| crystal | space group | functional | volume [Å³ per atom] |
|---|---|---|---|
| Ba4As2S | Fd-3m | r2SCAN-L | 43.7 |